[r²SCAN+rVV10 with HSE06 band edges] Fm-3m HoTe(100) on Fm-3m SrS(100) (remark: this method failed a lab check: a barrier's change between two metals on one substrate; 4f levels left out): electron barrier = 0.138 eV, hole barrier = 3.28 eV
[r²SCAN+rVV10] Nb3N2 (space group #60): shear modulus = 106 GPa, Young's modulus = 282 GPa
[r²SCAN] Ag on amorphous Al2O3 (remark: a learned potential made the glass): work function of the parted electrode = 4.04 eV, unrelaxed work of separation = 0.517 J/m²
[r²SCAN+rVV10 with HSE06 band edges] film of TiN(100) (Fm-3m) on AlSb(100) (F-43m), lattice match 2 (remark: this method failed a lab check: a barrier's change between two metals on one substrate): electron barrier = 1.30 eV, hole barrier = 0.254 eV
[r²SCAN+rVV10 with HSE06 band edges] Fm-3m ZrC(100) on Pm-3m TlCl(100) (remark: this method failed a lab check: a barrier's change between two metals on one substrate): electron barrier = 0.404 eV, hole barrier = 1.86 eV
[r²SCAN+rVV10] InGaP2(100) (P-4m2) [zincblende (110)] with an AlInP2(100) (P-4m2) [zincblende (110)] overlayer: work of separation = 2.09 J/m², shortest distance across = 2.36 Å, interface dipole = -0.116 eV
[r²SCAN] theta-tantalum nitride (space group #187): shear modulus = 258 GPa, Young's modulus = 625 GPa; vs experiment: TaN (hexagonal): Young's modulus = 590 GPa
[r²SCAN+rVV10] P63/mmc Sr(10-10) on Pm-3n Mo3Ge(100), fit 2: work of separation = 2.02 J/m², shortest distance across = 3.07 Å, contact potential = -2.03 eV
[r²SCAN+rVV10 with HSE06 band edges] BiVO4(010) (Pbcn) on a ZnO(10-10) (P6_3mc) substrate: valence offset (film less substrate) = -0.680 eV, conduction offset (film less substrate) = 0.348 eV
[r²SCAN+rVV10] AlF3(10-14) (R-3c) with a ZnF2(110) (P4_2/mnm) overlayer: work of separation = 1.46 J/m², shortest distance across = 1.76 Å, interface dipole = -2.44 eV
[GGA-PBEsol] ScTi3V4W4B8C4 (space group #38): magnetic moment = 0.0 μB per atom
[r²SCAN+rVV10] LaCrO3(100) (Pnma) with an YCrO3(001) (Pnma) overlayer: work of separation = 3.69 J/m², shortest distance across = 1.96 Å, interface dipole = 0.130 eV